Computed values

Si dangling bond back-bonded to two N and one O near the Si4O5N2/Si(001) interface, 4.1 Å into the amorphous Si4O5N2 from interface 1, total charge 0, reaction: Si-H + HCl → Si-Cl + H2 by r2SCAN meta-GGA (remark: one path at one site in one model; not checked against measurements) => energy of the initial state relative to the neutral passivated site alone and HCl in the gas 0.41 eV, energy of the transition state relative to the neutral passivated site alone and HCl in the gas 1.04 eV, energy of the final state relative to the neutral passivated site alone and HCl in the gas 0.40 eV, reaction energy from separated reactants to separated products 0.41 eV